{"formula": "amorphous In-Ga-Zn oxide (In:Ga:Zn = 10:1:1)", "case": "O atom (bonded to 2 In and 1 Zn; 3.39 Å from the defect) at an O vacancy (charge 0; the missing O was bonded to 3 In and 1 Ga; nearest metals Ga at 1.5 Å, In at 2.2 Å, In at 2.2 Å, In at 2.8 Å and In at 3.6 Å)", "xc": "r2SCAN", "remark": "such values missed their lab check; a learned potential made the glass; the structure isn't a minimum in HSE06; includes a lasting rearrangement of the glass", "electric quadrupole coupling constant C_Q of the O-17 nucleus [MHz]": 3.72, "asymmetry parameter η of the electric field gradient tensor": 0.42}
{"formula": "tetragonal N3 Nb4", "sg": "I4/mmm", "case": "vacancy-mediated migration of Ga, occupying the Nb lattice site, associated with a missing Nb atom", "xc": "r2SCAN", "remark": "not checked against measurements", "vacancy–solute binding energy, positive for attraction [eV]": 0.30}
{"formula": "INT1 of H2O2 oxidation of the Al-As bond in the AlAs cluster model AlCl2(H2O)-AsH2 in water", "case": "3 further explicit waters, etchant at 1 mol/L, multistep oxidation; at this point: with the bond whole and no new group other than water on the metal", "xc": "B3LYP-D4/C-PCM", "Al–As distance to the leaving group [Å]": 2.806}
{"formula": "monoclinic ZrO2", "sg": "P21/c", "case": "N on O's site next to Ti on Zr's site, charge +4, at a 3-fold site of O, C1 symmetry, local vibrational mode: the highest of 2, mainly a stretch of O-N", "xc": "RPBE at r2SCAN's lattice", "remark": "its lab check passed, but had no case like this", "harmonic wavenumber ν̃ [cm⁻¹]": 1113}
{"formula": "GaN(0001) surface precovered with 3/4 ML OH and 1/4 ML H2O atop Ga, with 7.6 HF per nm² then adsorbed", "case": "in-plane supercell area: 1.05 nm2", "xc": "r2SCAN+rVV10", "remark": "a rebuilt layer, which a real surface needn't reach; the polar slab has an unscreened field; the starting surface has a lower form", "vacuum-level shift ΔE_vac from the unmodified surface, with the slab-interior potential as reference [eV]": 0.73}
{"formula": "Al(CH3CH(CH2)CH3)2(Me-amd) adsorbed on Al-terminated Ni2Al3(10-11)", "case": "Me-amd: N,N'-dimethylacetamidinate", "xc": "rev-vdW-DF2", "shortest N–Al bond length between adsorbate and surface [Å]": 2.02, "shortest C–Al bond length between adsorbate and surface [Å]": 2.05, "longest Al–C bond in the adsorbed species [Å]": 2.48, "longest C–C bond in the adsorbed species [Å]": 1.55, "longest Al–N bond in the adsorbed species [Å]": 2.00, "longest C–N bond in the adsorbed species [Å]": 1.56}
{"formula": "a W vacancy near the interface of amorphous Al2O3 on monolayer WSe2", "case": "3.2 Å into the monolayer WSe2 from interface 2, at a site bonded to 6 Se", "xc": "HISS", "remark": "one site in one model; a metastable level in HSE06; includes a wider rearrangement of the stack; the carrier is trapped on other atoms nearby; not converged with the cell's size; a broken-symmetry spin state; the same calculation in HSE06 missed its lab check", "trap energy above the valence band of 1L WSe2, -2/-3 transition [eV]": 1.05}
{"formula": "a-InGaZnO (In:Ga:Zn = 1:1:2)", "case": "Zn atom (bonded to 4 O; 3.90 Å from the defect) at an O vacancy with one H 3.1 Å away (charge -1; as H on metal; the missing O was bonded to 1 In, 1 Ga and 2 Zn; the metals nearest to the vacant site are In at 1.7 Å, In at 2.1 Å, Zn at 2.2 Å, Ga at 2.7 Å and Zn at 3.2 Å)", "xc": "r2SCAN", "remark": "such values missed their lab check; a learned potential made the glass; metals trap two of the electrons, and in HSE06 such forms are almost never as stable as charge +1; includes a lasting rearrangement of the glass", "⁶⁷Zn quadrupole coupling C_Q (eQV_zz/h) [MHz]": 14.8, "asymmetry parameter η of the electric field gradient tensor": 0.82}
{"formula": "low quartz (silica)", "case": "complex of interstitial Li and S at the O position, total magnetization (μB): 1 for q = 0, 0 for q = -1", "xc": "r2SCAN", "remark": "one charge is never the lowest (negative U); such values missed their lab check", "reorganization energy in charge state 0, from the optimized geometry of charge state -1 [eV]": 2.07, "Huang–Rhys factor S for relaxation in charge state 0 from the geometry of charge state -1": 77, "effective phonon energy at charge 0, 0/-1 configuration coordinate [meV]": 23, "reorganization energy in charge state -1, from the optimized geometry of charge state 0 [eV]": 1.73, "Huang–Rhys factor S for relaxation in charge state -1 from the geometry of charge state 0": 58, "effective phonon energy at charge -1, 0/-1 configuration coordinate [meV]": 25}
{"formula": "clean (001) face of HfO2 in the monoclinic phase", "case": "F atom (bonded to C, and to Hf of the surface) of intact adsorbed hexafluoroacetylacetone (enol), coverage 0.95 × 10¹⁴ cm⁻²", "xc": "HSE06 ΔSCF on r2SCAN+rVV10 geometries", "remark": "not checked against measurements; the surface is metastable, as it has a lower form; at best metastable, as a reacted form is lower; a bond of the surface opens", "F 1s chemical shift relative to F bonded to C in gas-phase Hhfac, mean over 3 alike atoms [eV]": -0.64}
{"formula": "amorphous In-Ga-O with In:Ga = 1:2", "case": "Ga atom (bonded to 4 O; 3.95 Å from the defect) at an O vacancy (charge 0; the missing O was bonded to 2 In and 2 Ga; nearest metals Ga at 1.5 Å, In at 1.8 Å, In at 2.2 Å, Ga at 2.5 Å and Ga at 3.7 Å)", "xc": "LAK on r2SCAN geometries", "remark": "such values missed their lab check; a learned potential made the glass; the sign means little, as η is near 1", "⁷¹Ga quadrupole coupling constant (C_Q) [MHz]": 24.3}
{"formula": "amorphous La2O3", "case": "reaction La-O + H2O → La-OH + H-O of one molecule with one La-O bond, at one 2.39 Å bond picked for a low product, with the attacked La bonded to 6 O, and the leaving O to 3 La at angles of 105° and 106° to the bond", "xc": "r2SCAN+rVV10", "remark": "this method missed its lab check on reaction energies; a learned potential made the glass; other bonds change too; the search is unsure in glasses with a metal; the molecule falls apart with no barrier; the attacked bond doesn't fully break", "change in Gibbs free energy on reaction at 1 bar per gaseous species and 25 °C [eV]": -1.61, "change in Gibbs free energy on reaction at 1 bar per gaseous species and 400 °C [eV]": -0.99, "change in Gibbs free energy on reaction at 1 bar per gaseous species and 900 °C [eV]": -0.22}